PBEsol on HSE06 geometries run on ordered Hf₀.₅Zr₀.₅O₂ (Pc), substitutional sulfur impurity at the oxygen site (SO), polar orthorhombic phase, Hf and Zr in alternate (001) planes, charge +1, spin 1/2, on the O site with 2 Hf and 1 Zr at a mean 2.11 Å, about C1 symmetry, nucleus: S with 2 Hf at 2.37 to 2.47 Å, 1 Zr at 2.50 Å and 2 O at 2.60 to 2.65 Å, part of the defect and with the most spin (remark: this charge is never the stable one; the isotropic part lacks core polarization) finished: ³³S Fermi contact hyperfine coupling = 24.8 MHz, ³³S axial hyperfine coupling constant b (where A∥ = a + 2b) = 58.6 MHz
HSE06 run on m-ZrO₂, substitutional sulfur impurity at the oxygen site (SO), charge -1, spin 1/2, on the O site with 3 Zr at a mean 2.09 Å, about C1 symmetry, nucleus: S with 4 Zr at 2.39 to 3.07 Å and 2 O at 2.69 to 2.72 Å, part of the defect, 2.42 Å from the atom with the most spin (remark: the isotropic part lacks core polarization) finished: ³³S Fermi contact hyperfine coupling = -3.97 MHz, ³³S axial hyperfine coupling constant b (where A∥ = a + 2b) = -0.19 MHz
r2SCAN on HSE06 geometries run on C (Fd3̄m), sulfur at a substitutional site (SC), charge +1, spin 1/2, about C3v symmetry, nucleus: S with 4 C at 1.69 to 1.82 Å, part of the defect and with the most spin (remark: the isotropic part lacks core polarization) finished: ³³S Fermi contact hyperfine coupling = 68.0 MHz, ³³S axial hyperfine coupling constant b (where A∥ = a + 2b) = 34.0 MHz
DD-PBE0 on HSE06 geometries run on AlN, sulfur–silicon complex (SN–SiAl), charge +1, spin 1/2, about Cs symmetry, nucleus: S with 3 Al at 2.23 to 2.27 Å and 1 Si at 2.30 Å, part of the defect, 2.3 Å from the atom with the most spin (remark: the isotropic part lacks core polarization) finished: ³³S Fermi contact hyperfine coupling = 2.06 MHz, ³³S axial hyperfine coupling constant b (where A∥ = a + 2b) = 0.39 MHz